| Compound | Space group | Functional | Volume [Å³ per atom] |
|---|---|---|---|
| hexagonal LaMn2Ni3 | P6/mmm | DFT-r2SCAN | 15.6 |